DFT results

| formula | symmetry | method | result |
|---|---|---|---|
| C1 Cd1 Ta2 | P-3m1 | PBEsol | shear modulus 96 GPa; Young's modulus 244 GPa |
| N4 Si2 W1 | R3m | r²SCAN+rVV10 | net magnetic moment 0.0 μB/atom |